DFT results

compound; space group; theory; D(E_F) with spin-orbit interaction [per eV per atom]
BaPt3Ge2; C2/m; DFT-r2SCAN; 0.41